DFT results

compound; method; remark; result
ZrSiSe/single-layer PdSe2; r²SCAN+rVV10; -; "unrelaxed work of separation 0.279 J/m²; spacing 3.162 Å; work function of the contact 4.906 eV; change of vacuum level on adding the sheet 0.072 eV"
PrCd(110) (Pm-3m) on Mg2Ge(110) (Fm-3m); r²SCAN+rVV10; this method failed a lab check: work of separation; work of separation 1.54 J/m²
ZrSe3/InSe bilayer; HSE06 with r²SCAN's spin-orbit shift; -; "calculated lower sheet's gap 2.388 eV; calculated upper sheet's gap 1.222 eV"
TiSi2(001) (Fddd) on Ta2O5(100) (C2/c); r²SCAN+rVV10; this method failed a lab check: work of separation; work of separation 1.43 J/m²
Pt on ZnS(110); DFT-r2SCAN; -; interface energy 1.00 J/m²
junction between Ge0.96875Si0.03125 and Ge0.75Si0.25 grown on Ge0.75Si0.25(001); HSE06 with spin–orbit coupling; -; "electron barrier from the first layer into the second -0.037 eV; hole barrier from the first layer into the second 0.223 eV; calculated first layer's gap 0.739 eV; calculated second layer's gap 0.925 eV"
MoSSe/HfSSe bilayer; r²SCAN+rVV10 with HSE06 band edges; -; electron barrier from the lower sheet into the upper 1.112 eV
SiC(110) (F-43m)/Te(10-10) (P3121) interface; r²SCAN+rVV10 with HSE06 band edges; -; "valence offset (film less substrate) -1.67 eV; conduction offset (film less substrate) 0.14 eV"